- alpha-gallium nitride, Ca–Fe defect pair (CaGa–FeGa), charge 0, spin 2, about Cs symmetry, nucleus: Ca with 4 N at 2.21 to 2.28 Å, part of the defect, 3.15 Å from the atom with the most spin: r2SCAN on HSE06 geometries (remark: the isotropic part lacks core polarization) ⁴³Ca Fermi-contact hyperfine constant -0.64 MHz, anisotropic ⁴³Ca hyperfine constant b (A∥ = a + 2b) 0.22 MHz
- baddeleyite (zirconia), Ca–vacancy defect pair (CaZr–VO), charge -1, spin 1/2, on the O site with 3 Zr at a mean 2.09 Å, about C1 symmetry, nucleus: Ca with 6 O at 2.19 to 2.36 Å, part of the defect, 4.06 Å from the atom with the most spin: DD-PBE0 on HSE06 geometries (remark: the isotropic part lacks core polarization) ⁴³Ca Fermi-contact hyperfine constant -15.8 MHz, anisotropic ⁴³Ca hyperfine constant b (A∥ = a + 2b) -1.85 MHz